Crystal	System	Functional	Remark	Result
Si0.5Ge0.5(100), with OH on each dimer's Si and H on its Ge, on alternate sides of the row	MoOCl4 adsorbed, 1.22 nm² cell	r2SCAN+rVV10	not checked against measurements; an electron probably moves on adsorption; one random arrangement of the alloy	adsorption energy of the intact molecule, negative when bound -1.79 eV
clean (111) surface of rhodium	full inhibitor layer of (dimethylamino)trimethylsilane (bound by SiMe3(NMe2) → SiC5H14N* + ½ H2), 0.99 nm² periodic slab, molecular surface concentration 2.0 nm⁻²	RPBE//r2SCAN+rVV10	r2SCAN+rVV10 missed its lab check on layers' densities and losses; its electronic state is in doubt	reaction energy per molecule, averaged over the layer 1.60 eV
clean (111) surface of platinum	H2O adsorbed on a full inhibitor layer of 3-hexyne (bound by hexyne → C6H9* + ½ H2; 3.0 per nm²), 1.67 nm² supercell	optB88-vdW//r2SCAN+rVV10	r2SCAN+rVV10 missed its lab check on layers' densities and losses	adsorption energy of the intact molecule, negative when bound -0.28 eV
amorphous Ta2O5 with 4.7 OH per nm², carrying the product of Ru(PhEt)(Et-chd) → RuC8H12* + C8H10* (and then C8H10 leaves to the gas)	reaction Ru(Et-chd)* + H2 → Ru(H2)* + Et-chd (with the co-reactant's H-H bond parted), 1.27 nm² cell	HSE06-D3(BJ)//r2SCAN+rVV10	not checked against measurements; a barrierless path may exist; a higher saddle may lie on the way; a lower path may exist; includes a rearrangement of the surface; one patch of a glass that a learned potential made; the precursor's own reaction is doubtful; the slab has a lower form	surface reaction barrier starting from the adsorbed state 1.33 eV
bare Cu(111)	reaction AlH3(NMe3) → AlH2(NMe3)* + H* (AlH3(NMe3) = trihydrido(trimethylamine)aluminium) at a full inhibitor layer of aniline (bound by aniline → C6H6N* + ½ H2; 5.4 per nm²), less one molecule per cell,, 1.48 nm² cell	r2SCAN+rVV10	other bonds change too	net Bader charge of the reacting Cu atom at the TS 0.06 e; net Bader charge of the reacting Al atom at the TS 2.21 e; net Bader charge of the reacting H atom at the TS -0.42 e
a-SiO2/O-Ru(EtCp)* with 4.1 OH nm⁻², formed via O-H* + Ru(EtCp)(NC4H4) → O-Ru(EtCp)* + pyrrole	H2 adsorbed, 1.45 nm² supercell	HSE06-D3(BJ)//r2SCAN+rVV10	not checked against measurements; one patch of a glass that a learned potential made; the precursor's own reaction is doubtful; the slab has a lower form	adsorption energy of the intact molecule, negative when bound -0.43 eV
amorphous HfO2 with 6.7 OH per nm²	reaction [C4H10O3Si]H* + HfCl4 → [C4H10O3Si]HfCl3* + HCl at a full inhibitor layer of butyltrihydroxysilane (bound by Si(nBu)(OH)3 + OH* → SiC4H11O3* + H2O; 4.2 per nm²), less one molecule per cell,, 1.19 nm² cell	optB88-vdW//r2SCAN+rVV10	not checked against measurements; one patch of a glass that a learned potential made; the reference layer relaxed to a lower form	overall energy change of reaction from isolated reactants to isolated products -0.29 eV
W(110), with half a layer of O in threefold hollows (2×1) versus methylated amorphous SiO2 (a model of SiOCH), with 2.8 Si-CH3 and 1.4 OH per nm²	initial uptake of bis(ethylcyclopentadienyl)ruthenium with no inhibitor, 10 Pa precursor partial pressure	transition-state theory on optB88-vdW//r2SCAN+rVV10 (no better than guessing on published processes)	r2SCAN+rVV10 missed its lab check on sticking probabilities; first steps on ideal surfaces, not a film's selectivity; one patch of a glass that a learned potential made; the limits are for a further step that takes 1 s or no time; the slab may have a lower form; this approach missed its lab check on selectivity; uptake on O-covered W may be too high; uptake on SiOCH may be too high	lower bound on log10 of the O/W-to-SiOCH uptake rate ratio (150 °C) 14.3; lower bound on log10 of the O/W-to-SiOCH uptake rate ratio (350 °C) 11.1; upper limit of log10 of the uptake rate on oxygen-covered tungsten over that on SiOCH at 150 °C 17.9; upper limit of log10 of the uptake rate on oxygen-covered tungsten over that on SiOCH at 350 °C 12.1